Formula & Space group & Method & Average volume per atom [Å^3/atom] \\
\hline
HfGeSiN$_4$ & No. 11 & PET-MAD-S 1.6 (machine-learned potential) & 13.0 \\